First-principles data

* ordered Sn₀.₈Si₀.₂ (space group P-1): r2SCAN formation energy 0.1 eV/atom
* TiSn₂SiS₆ (space group P1), non-spin-polarized: r2SCAN+rVV10 formation energy -0.8 eV/atom
* BaBiO3 (space group Pm-3m): r2SCAN formation energy -2.0 eV/atom
* La₃Sc₇Ge₈ (space group P-1), non-spin-polarized: r2SCAN formation energy -1.0 eV/atom
* SnMoN₂ (space group Pmn2₁): r2SCAN+rVV10 formation energy -0.3 eV/atom
* Hf₆CrMn₃Ga₂N₂ (space group Ima2): r2SCAN formation energy -0.8 eV/atom
* WS₄ (space group C2): r2SCAN+rVV10 formation energy -0.5 eV/atom
* AgCuNi₂Fe₂O₄(BO₃)₂ (space group Pbam): r2SCAN+U formation energy -1.6 eV/atom
* Sr₂Mg₃O₅ (space group C2/m): r2SCAN formation energy -2.9 eV/atom
* Cu₂FeF₆ (space group P2₁): r2SCAN+U formation energy -2.1 eV/atom
* Cu₂TiO₄ (space group P-1): r2SCAN formation energy -1.8 eV/atom
* Ru₂WO₆ (space group P2₁/c): r2SCAN formation energy -1.6 eV/atom
* RhOCl (space group F-43m): r2SCAN formation energy -0.8 eV/atom
* Au₂WSiTe₅ (space group R3m): r2SCAN+rVV10 formation energy -0.1 eV/atom
* TbTiVN4 (space group Pna21): r2SCAN formation energy -1.5 eV/atom
* NbVS₃ (space group P6₃22): r2SCAN+rVV10 formation energy -1.4 eV/atom